Computed values

We ran r2SCAN+SOC on Ta6SnAu in Pm-3 (remark: doubtful: it includes the strain energy of another functional's geometry) and found that its energy of mixing from Ta3Sn and Ta3Au in the Pm-3n structure is 32.97 meV/atom.